Simulation summary

Formula; Symmetry; Case; Method; Remark; Result
LaSc2S4I; P4/mmm; -2% uniaxial strain along [100]; GGA-PBEsol; doubtful; "mean clamped-ion dielectric constant 6.350; static refractive index n(0) averaged over directions 2.520"
intermetallic Au2CuIn3Sn6; P3m1; +1.6% biaxial strain in the (0001) plane, other dimensions held; BLYP; -; density of states N(E) averaged over approximately E_F ± 0.4 eV 0.458 states/eV per atom
yttrium zirconium sulfide YZrS2; R-3m; at 12 GPa; GGA-PBE; -; "length of lattice vector a 3.693 Å; c 18.02 Å; ρ 5.718 g cm⁻³; mean nearest-neighbour (NN) spacing 2.590 Å; smallest first-neighbour distance of yttrium 2.644 Å; maximum distance from Y to its first-shell neighbors 2.644 Å"
aluminum bismuth iron oxide AlBiFe2O6; C2/m; on the lattice of ScBiFe2O6; GGA-PBEsol; -; magnetization M 0.30 μB/atom